Calculated properties

r²SCAN+rVV10 run on Ag2Rb2S4Si (space group C2/c) finished: energy spacing of the two uppermost valence bands = 0.06 eV
DFT-HSE06 run on Nb2O3 (space group R-3) finished: calculated smallest direct gap = 0.62 eV, calculated band gap in the presence of spin-orbit coupling = 0.49 eV
DFT-r2SCAN run on UPt3 (space group P63/mmc) finished: U spin moment magnitude (with SOC) = 1.49 μ_B, total m_s (with SOC) = 1.50 μB per formula unit
r²SCAN+rVV10 run on LiTl2AsBr6 (space group R-3) finished: principal EFG component V_zz at the As site = -0.038 ×10²¹ V/m², (V_xx − V_yy)/V_zz at the As site = 0.00, unsigned quadrupole coupling constant (QCC) of As = 0.284 MHz, maximum arsenic nuclear quadrupole resonance (NQR) frequency = 0.142 MHz, principal EFG component V_zz at the Br site = 29.0 ×10²¹ V/m², (V_xx − V_yy)/V_zz at the Br site = 0.03
DFT-r2SCAN run on Ba2In4Pd3Rh (space group P-4m2) finished: D(E_F) = 0.67 per eV per atom
DFT-r2SCAN run on HfS8Sc3Tl3 (space group R-3m) finished: conduction-band effective mass = 0.73 mₑ
DFT-r2SCAN run on K3Ta(O2)4 (space group I-42m) finished: conduction-band effective mass = 1.70 mₑ
r²SCAN+rVV10 run on ZnIn2Te3S (space group P1) finished: occupied Te 5s band centre relative to the VBM = -10.77 eV, Te 5p orbital occupancy per atom = 4.5, occupied Te 5p band centre relative to the VBM = -2.18 eV, S 3p orbital occupancy per atom = 4.8, occupied S 3p band centre relative to the VBM = -2.97 eV
r²SCAN shifted to the HSE06 gap run on orthorhombic Cu8Se6Si finished: calculated blueshift of the absorption onset from the bandgap = 0.07 eV, photon energy hν at the 10 per micron onset of direct absorption = 2.48 eV, direct optical absorption coefficient α at λ = 589 nm = 5.0 per μm, ideal solar conversion efficiency of a 0.5 micron thick PV cell without phonon-assisted absorption = 30.6 %
r²SCAN+U run on La2FeAlO6 (space group R-3) finished: hole eff. mass (ab plane) = 4.4 mₑ, c-axis hole mass m_h,c = 2.0 mₑ
DFT-r2SCAN run on Cu9HfIn2 (space group R-3m) finished: ⟨q_Bader⟩(Hf) = 1.71 e, ⟨q_Bader⟩(Cu) = -0.26 e, ⟨q_Bader⟩(In) = 0.33 e
r²SCAN+rVV10 run on In15GaBi4 (space group P4/mmm) finished: ħω_p = 6.38 eV, v_F,rms = 9.75 ×10⁵ m/s, interconnect figure of merit ρλ = 12.8 ×10⁻¹⁶ Ω m², plasma frequency along the direction where it is lowest = 6.37 eV, maximum plasma frequency = 6.39 eV, resistivity × MFP along the best axis = 12.4 ×10⁻¹⁶ Ω m²
DFT-r2SCAN run on Cs2O12PtU3 (space group R-3m) finished: principal EFG component V_zz at the Cs site = 1.04 ×10²¹ V/m², (V_xx − V_yy)/V_zz at the Cs site = 0.00, unsigned quadrupole coupling constant (QCC) of Cs = 0.087 MHz, maximum cesium nuclear quadrupole resonance (NQR) frequency = 0.019 MHz, principal EFG component V_zz at the U site = 14.4 ×10²¹ V/m², (V_xx − V_yy)/V_zz at the U site = 0.54
DFT-r2SCAN run on AgAuIn2O4 (space group P-6m2) finished: ⟨q_Bader⟩(Ag) = 0.51 e, ⟨q_Bader⟩(Au) = 0.41 e, ⟨q_Bader⟩(In) = 1.96 e, ⟨q_Bader⟩(O) = -1.21 e
DFT-r2SCAN run on AlCo4Fe (space group C2/m) finished: ħω_p = 5.72 eV, v_F,rms = 4.27 ×10⁵ m/s, interconnect figure of merit ρλ = 9.73 ×10⁻¹⁶ Ω m², plasma frequency along the direction where it is lowest = 5.40 eV, maximum plasma frequency = 6.05 eV, resistivity × MFP along the best axis = 8.34 ×10⁻¹⁶ Ω m²
r²SCAN+rVV10 run on RbIn2AcCl6 (space group R3) finished: in-plane (ab) electron effective mass = 1.9 mₑ, electron effective mass along the c axis = 1.3 mₑ